DFT results

Within transition-state theory on r2SCAN+rVV10 (no better than guessing on published processes), the initial uptake of MoF6 with no inhibitor on clean NiAl(110) vs. amorphous Si$_3$N$_4$ (4.3 NH$_2$/nm², 4.3 NH/nm²) (partial pressure of the precursor: 10 Pa) (remark: this method missed its lab check on sticking probabilities; first steps on ideal surfaces, not a film's selectivity; one patch of a glass that a learned potential made; the slab has a lower form; this approach missed its lab check on selectivity; uptake on NiAl(110) may be too high) is found to have a log10 of the uptake rate ratio, NiAl(110) versus Si$_3$N$_4$, 250 °C of 0.2, a log10 of the uptake rate ratio, NiAl(110) versus Si$_3$N$_4$, 400 °C of 1.0 and a log10 of the uptake rate ratio, NiAl(110) versus Si$_3$N$_4$, 550 °C of 1.7.